Simulation summary

crystal & symmetry & method & result \\
\hline
LiMgCrF6 & P-31c & r2SCAN+U & magnitude of the Mg quadrupole coupling constant 0.079 MHz; highest ν_NQR(Mg) 0.024 MHz; principal component of the electric field gradient at the chromium site 0.36 ×10²¹ V/m²; (V_xx − V_yy)/V_zz at the Cr site 0.00; magnitude of the Cr quadrupole coupling constant 1.30 MHz; highest ν_NQR(Cr) 0.648 MHz \\
Sn₃AlIr₄La₂ & #115 & r2SCAN meta-GGA & magnitude of the Al quadrupole coupling constant 2.32 MHz; highest ν_NQR(Al) 0.696 MHz \\
C₂₂H₂₄Cl₄Cu₂N₆S₂ & #2 & r2SCAN+rVV10 & magnitude of the S quadrupole coupling constant 40.9 MHz; highest ν_NQR(S) 22.2 MHz \\
V₂NbC & #63 & r2SCAN meta-GGA & magnitude of the V quadrupole coupling constant 2.31 MHz; highest ν_NQR(V) 0.458 MHz; principal component of the electric field gradient at the carbon site 0.72 ×10²¹ V/m²; (V_xx − V_yy)/V_zz at the C site 0.07 \\
Ba2Au6GaAl & C2/m & r2SCAN meta-GGA & magnitude of the Ga quadrupole coupling constant 21.2 MHz; highest ν_NQR(Ga) 12.2 MHz; principal component of the electric field gradient at the aluminum site 2.08 ×10²¹ V/m²; (V_xx − V_yy)/V_zz at the Al site 0.88; magnitude of the Al quadrupole coupling constant 7.37 MHz; highest ν_NQR(Al) 1.99 MHz \\
Rh₃Hf₂Sc & #123 & r2SCAN meta-GGA & magnitude of the Hf quadrupole coupling constant 108 MHz; highest ν_NQR(Hf) 23.1 MHz \\
Cu₂Pt₉Mo & #123 & r2SCAN meta-GGA & magnitude of the Cu quadrupole coupling constant 3.23 MHz; highest ν_NQR(Cu) 1.62 MHz \\
RbReO4 & I41/a & r2SCAN meta-GGA & magnitude of the Re quadrupole coupling constant 130 MHz; highest ν_NQR(Re) 38.9 MHz; principal component of the electric field gradient at the oxygen site 2.81 ×10²¹ V/m²; (V_xx − V_yy)/V_zz at the O site 0.13; magnitude of the O quadrupole coupling constant 1.74 MHz; highest ν_NQR(O) 0.520 MHz \\
La2Hf2O5S2 & I4/mmm & r2SCAN meta-GGA & magnitude of the Hf quadrupole coupling constant 926 MHz; highest ν_NQR(Hf) 198 MHz; principal component of the electric field gradient at the sulfur site 0.64 ×10²¹ V/m²; (V_xx − V_yy)/V_zz at the S site 0.00; magnitude of the S quadrupole coupling constant 1.08 MHz; highest ν_NQR(S) 0.539 MHz \\
Mo₃N₂ & #167 & r2SCAN meta-GGA & magnitude of the N quadrupole coupling constant 0.106 MHz; highest ν_NQR(N) 0.079 MHz \\
AlGeSe & #166 & r2SCAN+rVV10 & magnitude of the Ge quadrupole coupling constant 16.5 MHz; highest ν_NQR(Ge) 2.75 MHz; principal component of the electric field gradient at the selenium site -13.2 ×10²¹ V/m²; (V_xx − V_yy)/V_zz at the Se site 0.00 \\
Ba2CaCu4O8 & Cmmm & r2SCAN meta-GGA & magnitude of the Ca quadrupole coupling constant 1.68 MHz; highest ν_NQR(Ca) 0.360 MHz \\
CuNiBaSi & #186 & r2SCAN meta-GGA & magnitude of the Ni quadrupole coupling constant 16.8 MHz; highest ν_NQR(Ni) 8.41 MHz; principal component of the electric field gradient at the copper site 7.71 ×10²¹ V/m²; (V_xx − V_yy)/V_zz at the Cu site 0.00; magnitude of the Cu quadrupole coupling constant 41.0 MHz; highest ν_NQR(Cu) 20.5 MHz \\
IrNiZn₂O₆ & #14 & r2SCAN+U & magnitude of the Ni quadrupole coupling constant 17.0 MHz; highest ν_NQR(Ni) 8.51 MHz \\
La2GaAl & Amm2 & r2SCAN meta-GGA & magnitude of the Al quadrupole coupling constant 1.99 MHz; highest ν_NQR(Al) 0.534 MHz \\
PdZr₂H₂ & #139 & r2SCAN meta-GGA & magnitude of the Pd quadrupole coupling constant 71.7 MHz; highest ν_NQR(Pd) 21.5 MHz; principal component of the electric field gradient at the hydrogen site 0.06 ×10²¹ V/m²; (V_xx − V_yy)/V_zz at the H site 0.00; magnitude of the H quadrupole coupling constant 0.0039 MHz; highest ν_NQR(H) 0.003 MHz \\
BiXeF9 & P-1 & r2SCAN+rVV10 & magnitude of the Xe quadrupole coupling constant 713 MHz; highest ν_NQR(Xe) 357 MHz \\
TlFrO & #12 & r2SCAN+rVV10 & magnitude of the O quadrupole coupling constant 1.48 MHz; highest ν_NQR(O) 0.429 MHz \\
ZrSc₂ & #15 & r2SCAN meta-GGA & magnitude of the Zr quadrupole coupling constant 16.4 MHz; highest ν_NQR(Zr) 4.71 MHz \\
C18H20N8NiO2 & P-1 & r2SCAN+rVV10 & magnitude of the O quadrupole coupling constant 10.2 MHz; highest ν_NQR(O) 2.74 MHz \\
Ag₃BaSb₂ & #164 & r2SCAN+rVV10 & magnitude of the Sb quadrupole coupling constant 60.5 MHz; highest ν_NQR(Sb) 18.2 MHz \\
BaYCoMnO5 & Cm & r2SCAN+U & magnitude of the Mn quadrupole coupling constant 15.1 MHz; highest ν_NQR(Mn) 4.52 MHz \\
KRbSiTe₂S & #12 & r2SCAN+rVV10 & magnitude of the S quadrupole coupling constant 22.0 MHz; highest ν_NQR(S) 11.4 MHz \\
BiAsF₈ & #11 & r2SCAN+rVV10 & magnitude of the As quadrupole coupling constant 37.7 MHz; highest ν_NQR(As) 19.8 MHz \\